First-principles data

Compound	Symmetry	System	Method	D(E) averaged from about 0.4 eV below to about 0.4 eV above E$_F$ [states/eV per atom]
tetragonal Sc$_4$PtIn$_3$	P4/mmm, tetragonal	neutral $\mathrm{V_{Sc}}$ defect (12-fold site), 32-atom supercell	TM	0.780